Relaxed structures from a DFT study of In on Si's site at the C core of the 90° Shockley partial in SiC (F-43m)

They can include metastable forms and reference structures, such as a clean host or a free molecule. Learned potentials proposed many of the starting structures, and made any amorphous part.

The defect in the dipole's cell (C288InSi287, charge -1), relaxed in r2SCAN:
576
Lattice="15.0888 -15.1411 0.0158 16.9147 15.1411 -0.0209 0 0 12.3218" pbc="T T T"
C 12.06 -10.412 0.011
Si 13.837 -9.779 0.01
C 13.828 -7.879 0.006
Si 15.61 -7.254 0.005
C 15.646 -5.362 0.005
C 20.928 -5.383 0.006
Si 22.702 -4.787 0.023
Si 6.601 -4.688 0.009
Si 17.431 -4.735 0.003
C 22.752 -2.904 0.026
C 27.849 -2.921 0.005
C 6.524 -2.797 0.005
C 17.533 -2.846 0.001
Si 2.876 -2.195 0.01
Si 14.031 -2.196 0.002
C 2.621 -0.308 0.031
C 14.288 -0.313 0.003
Si 0.815 0.321 0.003
Si 6.052 0.363 0.016
C 16.269 2.21 -0.002
Si 18.07 2.841 -0.007
Si 12.822 2.899 0
C 18.15 4.732 0.001
C 23.548 4.682 0.029
C 12.867 4.764 0.006
Si 14.63 5.377 0.003
Si 19.95 5.353 0.005
Si 25.355 5.373 0.005
C 9.342 7.241 -0.003
C 14.637 7.253 0.006
C 19.967 7.253 0.002
Si 11.106 7.852 0.02
Si 16.402 7.886 0
Si 21.758 7.888 0.006
C 11.083 9.712 0.049
C 16.366 9.771 -0.005
C 21.732 9.792 -0.005
Si 12.829 10.355 0.006
Si 18.13 10.408 -0.008
C 18.034 12.296 -0.016
Si 10.912 0.502 0.138
Si 23.494 2.74 0.062
Si 24.526 -2.32 0.173
C 25.057 -0.497 0.613
Si 8.813 0.507 1.166
C 26.609 -0.483 1.309
C 9.41 -2.725 1.448
C 13.064 -12.94 1.544
Si 14.818 -12.299 1.549
C 14.744 -10.407 1.548
C 20.035 -10.366 1.53
Si 16.507 -9.773 1.547
C 16.494 -7.885 1.545
C 21.778 -7.882 1.538
C 11.152 -7.847 1.546
Si 18.262 -7.253 1.544
Si 12.938 -7.237 1.547
C 18.29 -5.372 1.544
C 7.548 -5.283 1.547
C 12.974 -5.337 1.547
Si 20.064 -4.758 1.546
Si 9.367 -4.653 1.507
Si 14.774 -4.724 1.546
C 20.139 -2.879 1.54
C 14.878 -2.832 1.548
Si 16.693 -2.204 1.54
Si 11.337 -2.148 1.526
C 22.132 -0.41 1.491
C 16.926 -0.319 1.527
Si 18.75 0.309 1.499
Si 30.176 0.308 1.509
C 3.268 2.229 1.532
C 13.643 2.22 1.541
C 18.942 2.197 1.529
C 8.45 2.32 1.466
In 26.207 2.703 1.525
Si 15.42 2.849 1.541
Si 20.776 2.8 1.536
Si 4.986 2.905 1.516
Si 10.2 2.948 1.525
C 15.494 4.735 1.543
C 20.842 4.708 1.543
C 10.221 4.795 1.538
C 26.248 4.897 1.54
Si 6.699 5.402 1.507
Si 11.99 5.381 1.545
Si 17.275 5.367 1.541
C 17.291 7.257 1.541
C 22.668 7.255 1.549
Si 13.749 7.872 1.547
Si 19.073 7.89 1.54
C 13.716 9.746 1.548
C 19.042 9.786 1.535
Si 15.466 10.392 1.536
Si 20.823 10.431 1.535
C 15.376 12.273 1.523
Si 17.112 12.929 1.523
C 16.894 14.819 1.517
Si 11.132 -9.764 1.551
Si 23.549 -7.293 1.55
Si 7.546 -7.218 1.558
C 23.544 -5.447 1.56
Si 25.294 -4.835 1.626
C 3.827 -2.812 1.555
Si 21.91 -2.284 1.554
Si 26.97 -2.319 1.554
Si 5.611 -2.141 1.568
C 5.339 -0.254 1.613
C 11.754 -0.296 1.589
Si 3.483 0.344 1.563
Si 13.497 0.329 1.559
Si 22.657 5.325 1.567
C 11.99 7.242 1.557
C 25.266 -2.994 1.718
C 24.125 2.032 1.657
Si 23.866 0.209 1.861
C 9.091 -0.273 2.893
Si 8.6 -2.1 3.021
C 29.3 -0.352 3.016
Si 21.319 0.264 3.025
Si 27.437 0.262 2.999
Si 7.58 2.949 3.014
C 7.582 4.802 3.042
C 15.726 -12.927 3.088
Si 17.47 -12.287 3.091
C 12.057 -10.417 3.086
C 17.4 -10.402 3.086
Si 13.834 -9.783 3.086
Si 19.152 -9.761 3.081
C 13.828 -7.883 3.085
C 19.134 -7.889 3.083
C 8.432 -7.843 3.114
Si 15.609 -7.256 3.085
Si 20.897 -7.275 3.08
Si 10.237 -7.218 3.083
C 15.647 -5.365 3.084
C 20.903 -5.42 3.085
C 10.258 -5.288 3.072
Si 22.67 -4.849 3.093
Si 12.082 -4.698 3.086
Si 17.43 -4.736 3.084
Si 6.652 -4.631 3.094
C 22.672 -3.026 3.09
C 27.852 -2.907 3.102
C 12.164 -2.8 3.097
C 17.53 -2.849 3.081
C 6.646 -2.663 3.092
Si 2.869 -2.198 3.088
Si 14.022 -2.189 3.091
Si 19.319 -2.227 3.079
C 2.628 -0.307 3.087
C 14.291 -0.307 3.112
C 19.528 -0.34 3.06
Si 0.826 0.322 3.07
Si 10.863 0.348 3.091
Si 16.098 0.323 3.087
C 11.014 2.238 3.06
C 16.276 2.21 3.079
C 21.597 2.154 3.12
C 5.826 2.353 3.067
Si 18.076 2.839 3.076
Si 29.055 2.811 3.081
Si 12.788 2.855 3.076
C 12.846 4.734 3.084
C 18.156 4.734 3.079
C 23.544 4.682 3.127
Si 9.344 5.4 3.074
Si 14.619 5.362 3.082
Si 19.956 5.356 3.083
Si 25.356 5.369 3.085
C 14.63 7.242 3.085
C 9.34 7.251 3.083
C 19.977 7.264 3.08
Si 11.109 7.847 3.102
Si 16.398 7.881 3.081
Si 21.774 7.905 3.085
C 11.093 9.697 3.13
C 16.362 9.767 3.077
C 21.763 9.832 3.075
Si 12.829 10.358 3.094
Si 18.126 10.405 3.073
C 18.029 12.294 3.064
Si 14.472 12.911 3.057
Si 6.015 0.502 3.215
C 27.365 2.098 3.232
Si 23.47 2.743 3.193
Si 24.354 -2.351 3.271
C 23.833 -0.526 3.731
Si 8.106 0.513 4.25
C 22.293 -0.508 4.407
C 8.44 2.322 4.549
C 13.082 -12.936 4.637
Si 14.829 -12.3 4.635
C 14.743 -10.407 4.628
C 20.033 -10.363 4.63
Si 11.15 -9.784 4.623
Si 16.507 -9.773 4.627
C 11.141 -7.869 4.622
C 16.492 -7.886 4.626
C 21.779 -7.881 4.621
Si 18.26 -7.255 4.623
Si 23.548 -7.285 4.638
Si 7.54 -7.214 4.643
Si 12.935 -7.249 4.623
C 18.287 -5.377 4.624
C 23.544 -5.433 4.646
C 7.545 -5.285 4.639
C 12.972 -5.35 4.621
Si 20.06 -4.768 4.623
Si 9.363 -4.657 4.624
Si 14.774 -4.73 4.624
C 20.132 -2.896 4.622
C 3.809 -2.831 4.623
C 14.882 -2.841 4.625
C 9.402 -2.728 4.62
Si 21.904 -2.332 4.612
Si 26.958 -2.283 4.634
Si 16.694 -2.206 4.622
Si 5.575 -2.142 4.628
C 26.729 -0.408 4.556
C 16.929 -0.32 4.623
Si 3.421 0.336 4.646
Si 13.432 0.34 4.648
Si 18.73 0.314 4.607
Si 30.166 0.312 4.572
C 3.261 2.229 4.621
C 13.631 2.221 4.622
C 18.924 2.203 4.627
Si 15.417 2.846 4.619
Si 20.746 2.818 4.633
Si 26.365 2.793 4.648
Si 4.983 2.91 4.619
Si 10.194 2.902 4.598
C 15.491 4.733 4.622
C 20.833 4.721 4.631
C 26.281 4.712 4.618
C 10.217 4.767 4.609
Si 22.649 5.339 4.647
Si 6.701 5.4 4.593
Si 11.984 5.37 4.626
Si 17.274 5.364 4.62
C 11.988 7.234 4.638
C 17.29 7.254 4.62
C 22.662 7.263 4.632
Si 13.749 7.866 4.627
Si 19.071 7.885 4.62
C 13.718 9.738 4.627
C 19.038 9.779 4.613
Si 15.465 10.394 4.616
Si 20.816 10.422 4.614
C 15.375 12.28 4.604
Si 17.113 12.93 4.602
C 16.9 14.821 4.586
Si 25.301 -4.831 4.685
C 25.276 -2.985 4.742
Si 11.293 -2.151 4.651
C 5.165 -0.28 4.681
C 11.572 -0.267 4.695
C 24.557 2.136 4.735
Si 24.985 0.254 4.945
C 7.826 -0.281 5.96
Si 21.509 0.258 6.049
Si 8.319 -2.134 6.093
C 19.627 -0.34 6.104
C 29.364 -0.342 6.124
Si 27.564 0.261 6.081
C 21.681 2.157 6.14
C 5.879 2.258 6.143
Si 7.591 2.935 6.101
C 7.581 4.79 6.128
Si 9.346 5.387 6.148
C 18.034 12.297 6.146
Si 14.471 12.907 6.142
C 15.729 -12.927 6.175
Si 17.469 -12.284 6.174
C 12.058 -10.416 6.169
C 17.401 -10.396 6.168
Si 13.838 -9.781 6.168
Si 19.151 -9.742 6.163
C 8.441 -7.877 6.178
C 13.825 -7.883 6.167
C 19.14 -7.869 6.164
Si 15.608 -7.255 6.166
Si 20.908 -7.255 6.162
Si 10.24 -7.241 6.163
C 15.645 -5.363 6.166
C 20.928 -5.383 6.167
C 10.271 -5.325 6.15
Si 22.701 -4.788 6.184
Si 6.599 -4.687 6.174
Si 12.089 -4.715 6.162
Si 17.432 -4.735 6.164
C 22.752 -2.904 6.186
C 27.848 -2.925 6.169
C 6.523 -2.797 6.168
C 12.192 -2.822 6.161
C 17.536 -2.846 6.163
Si 2.877 -2.195 6.172
Si 14.03 -2.198 6.164
Si 19.335 -2.222 6.154
C 2.622 -0.308 6.194
C 14.288 -0.314 6.165
Si 0.818 0.322 6.165
Si 16.086 0.322 6.154
Si 6.052 0.363 6.177
C 16.266 2.211 6.163
C 27.27 2.155 6.187
C 11.069 2.347 6.153
Si 18.066 2.842 6.161
Si 23.546 2.752 6.221
Si 29.051 2.823 6.153
Si 12.821 2.899 6.161
C 18.149 4.733 6.164
C 23.548 4.682 6.188
C 12.866 4.764 6.167
Si 25.355 5.329 6.16
Si 14.629 5.377 6.164
Si 19.949 5.355 6.167
C 9.342 7.24 6.159
C 14.637 7.253 6.167
C 19.965 7.254 6.164
Si 11.106 7.85 6.181
Si 16.402 7.887 6.161
Si 21.756 7.888 6.168
C 11.083 9.71 6.209
C 16.365 9.772 6.157
C 21.731 9.792 6.158
Si 12.83 10.351 6.167
Si 18.129 10.408 6.153
Si 24.524 -2.326 6.332
Si 10.912 0.502 6.299
C 25.054 -0.506 6.767
Si 8.813 0.507 7.327
C 26.59 -0.502 7.475
C 9.409 -2.729 7.609
C 8.45 2.321 7.626
C 13.065 -12.937 7.705
Si 14.824 -12.298 7.709
C 14.744 -10.407 7.708
C 20.036 -10.366 7.691
Si 11.133 -9.808 7.712
Si 16.509 -9.772 7.708
C 11.131 -7.886 7.707
C 16.494 -7.884 7.706
C 21.779 -7.882 7.699
Si 12.929 -7.256 7.708
Si 18.263 -7.251 7.705
Si 23.549 -7.294 7.711
Si 7.545 -7.231 7.719
C 12.966 -5.352 7.708
C 18.293 -5.369 7.705
C 23.544 -5.448 7.72
C 7.548 -5.293 7.708
Si 20.068 -4.754 7.707
Si 9.366 -4.66 7.669
Si 14.771 -4.73 7.707
C 20.148 -2.87 7.701
C 3.827 -2.812 7.716
C 14.876 -2.837 7.709
Si 21.925 -2.273 7.715
Si 26.966 -2.334 7.715
Si 11.335 -2.151 7.687
Si 16.694 -2.205 7.701
Si 5.61 -2.139 7.729
C 22.168 -0.384 7.651
C 16.93 -0.319 7.688
Si 3.486 0.345 7.724
Si 13.495 0.328 7.72
Si 18.756 0.311 7.66
Si 30.176 0.311 7.67
C 3.275 2.23 7.693
C 13.641 2.22 7.702
C 18.952 2.199 7.69
Si 26.275 2.724 7.707
Si 15.417 2.85 7.702
Si 20.792 2.803 7.696
Si 4.991 2.905 7.676
Si 10.2 2.947 7.686
C 15.492 4.736 7.704
C 20.844 4.709 7.704
C 26.244 4.668 7.698
C 10.221 4.795 7.699
Si 22.656 5.326 7.728
Si 6.7 5.403 7.668
Si 11.99 5.38 7.706
Si 17.273 5.368 7.702
C 11.99 7.241 7.718
C 17.29 7.258 7.702
C 22.666 7.253 7.71
Si 13.75 7.871 7.708
Si 19.071 7.891 7.701
C 13.717 9.744 7.71
C 19.042 9.787 7.696
Si 15.465 10.394 7.697
Si 20.821 10.432 7.696
C 15.373 12.278 7.684
Si 17.111 12.93 7.683
C 16.892 14.82 7.678
Si 25.293 -4.84 7.787
C 5.34 -0.253 7.774
C 11.753 -0.299 7.75
C 24.381 2.106 7.817
C 25.263 -2.999 7.878
Si 23.921 0.231 8.031
C 9.09 -0.274 9.053
Si 27.398 0.261 9.118
C 15.737 -12.926 9.242
Si 17.477 -12.285 9.249
C 12.055 -10.424 9.249
C 17.402 -10.401 9.247
Si 13.836 -9.785 9.248
Si 19.154 -9.759 9.241
C 13.825 -7.887 9.247
C 19.135 -7.887 9.243
Si 15.608 -7.257 9.246
Si 20.897 -7.274 9.241
Si 10.236 -7.232 9.245
C 15.646 -5.366 9.245
C 20.905 -5.417 9.246
C 10.256 -5.299 9.231
Si 12.079 -4.704 9.248
Si 17.431 -4.736 9.244
C 17.533 -2.848 9.242
Si 2.869 -2.198 9.248
Si 19.325 -2.224 9.239
Si 8.599 -2.101 9.181
C 2.63 -0.307 9.246
C 19.541 -0.336 9.218
C 29.283 -0.339 9.17
Si 0.83 0.323 9.228
Si 16.098 0.323 9.246
Si 21.338 0.268 9.181
C 11.013 2.238 9.221
C 16.275 2.211 9.237
C 27.247 2.159 9.196
C 5.828 2.353 9.229
Si 18.076 2.84 9.232
Si 29.042 2.812 9.218
Si 7.581 2.949 9.176
Si 12.786 2.855 9.238
C 12.846 4.735 9.245
C 18.155 4.735 9.239
C 7.583 4.802 9.203
Si 9.344 5.4 9.235
Si 14.618 5.362 9.244
Si 19.956 5.358 9.243
C 14.63 7.242 9.247
C 9.34 7.251 9.244
C 19.975 7.265 9.24
Si 16.397 7.881 9.242
Si 21.772 7.905 9.245
C 16.362 9.767 9.237
C 21.762 9.831 9.235
Si 18.126 10.406 9.234
C 18.029 12.294 9.224
Si 14.466 12.915 9.216
C 8.441 -7.879 9.256
Si 22.671 -4.846 9.254
Si 6.651 -4.63 9.251
C 22.675 -3.022 9.251
C 27.852 -2.912 9.261
C 12.162 -2.804 9.257
C 6.645 -2.663 9.25
Si 14.021 -2.191 9.251
C 14.291 -0.308 9.272
Si 10.862 0.348 9.252
C 21.651 2.156 9.258
C 23.546 4.681 9.29
Si 25.356 5.326 9.251
Si 11.109 7.846 9.264
C 11.093 9.696 9.291
Si 12.83 10.355 9.255
Si 24.357 -2.348 9.432
Si 6.016 0.503 9.376
Si 23.537 2.754 9.352
C 23.841 -0.517 9.898
Si 8.106 0.512 10.411
C 22.297 -0.505 10.568
C 26.727 -0.408 10.692
Si 30.167 0.31 10.727
C 8.44 2.322 10.71
C 16.901 14.821 10.741
C 13.087 -12.938 10.761
Si 14.832 -12.3 10.777
C 14.744 -10.407 10.788
C 20.033 -10.363 10.791
Si 11.151 -9.784 10.794
Si 16.508 -9.773 10.787
C 11.141 -7.87 10.784
C 16.493 -7.886 10.786
C 21.78 -7.881 10.782
Si 18.261 -7.255 10.783
Si 23.548 -7.284 10.799
Si 7.54 -7.214 10.791
Si 12.935 -7.249 10.787
C 18.288 -5.376 10.785
C 23.544 -5.433 10.806
C 7.545 -5.285 10.787
C 12.972 -5.35 10.783
Si 20.061 -4.767 10.785
Si 25.301 -4.83 10.846
Si 9.363 -4.657 10.782
Si 14.774 -4.73 10.785
C 20.134 -2.894 10.783
C 3.809 -2.831 10.783
C 14.883 -2.841 10.785
C 9.402 -2.728 10.779
Si 21.906 -2.33 10.774
Si 26.957 -2.282 10.788
Si 11.293 -2.151 10.811
Si 16.695 -2.205 10.782
Si 5.575 -2.142 10.788
C 5.165 -0.28 10.842
C 16.93 -0.32 10.781
Si 3.421 0.336 10.806
Si 13.432 0.34 10.808
Si 18.732 0.314 10.762
C 3.261 2.23 10.782
C 13.631 2.221 10.782
C 18.929 2.203 10.772
Si 15.417 2.846 10.778
Si 20.753 2.817 10.775
Si 26.368 2.793 10.774
Si 4.983 2.91 10.781
Si 10.194 2.902 10.759
C 15.491 4.733 10.782
C 20.835 4.72 10.786
C 26.283 4.712 10.785
C 10.217 4.767 10.77
Si 22.65 5.338 10.813
Si 6.701 5.401 10.754
Si 11.984 5.37 10.788
Si 17.274 5.364 10.78
C 11.988 7.234 10.8
C 17.29 7.254 10.781
C 22.663 7.262 10.789
Si 13.749 7.866 10.789
Si 19.071 7.885 10.781
C 13.719 9.738 10.789
C 19.038 9.779 10.774
Si 15.465 10.394 10.775
Si 20.816 10.422 10.774
C 15.375 12.279 10.76
Si 17.114 12.93 10.761
C 25.275 -2.983 10.904
C 11.572 -0.267 10.855
C 24.56 2.139 10.908
Si 24.991 0.257 11.119
C 7.826 -0.28 12.121
C 27.399 2.092 12.142
Si 27.593 0.249 12.204
Si 21.493 0.256 12.211
C 15.721 -12.927 12.329
Si 17.464 -12.285 12.333
C 17.4 -10.397 12.329
Si 19.15 -9.743 12.323
C 19.14 -7.87 12.324
C 8.433 -7.84 12.32
Si 20.908 -7.255 12.323
Si 10.242 -7.228 12.325
C 10.273 -5.314 12.309
Si 12.091 -4.71 12.323
C 12.194 -2.818 12.321
Si 19.331 -2.224 12.314
Si 8.319 -2.134 12.253
C 29.381 -0.357 12.279
C 19.616 -0.342 12.263
Si 16.087 0.322 12.313
C 21.642 2.154 12.282
C 5.878 2.258 12.305
C 11.07 2.347 12.314
Si 29.075 2.82 12.285
Si 7.59 2.935 12.263
C 7.581 4.79 12.289
Si 9.346 5.387 12.309
Si 14.478 12.901 12.301
